Simulation summary

formula & system & method & remark & stable charge state across the a-In$_{2}$O$_{3}$ band gap [e] \\
\hline
O_i point defect near the interface of a-HfO$_{2}$ on a-In$_{2}$O$_{3}$ & at a depth of 3.4 Å in amorphous HfO$_{2}$ from interface 2, bonded to 3 Hf + 1 O for q = 0 and to 3 Hf for q = -2 & DFT-r2SCAN & one site in one model; shallow levels aren't counted & 0.00 \\